Computed values

formula; space group; method; bulk modulus [GPa]
MnFe4Al3; P4/mmm; PET-OMat-S (machine-learned potential); 174
Zr₃AlSe; Cmcm, No. 63; r2SCAN; 110
Rh₂AsSb; P2₁/c, No. 14; PBEsol; 161
Ti₅Mn₃In; Imm2, No. 44; MACE-MPA-0 (machine-learned potential); 111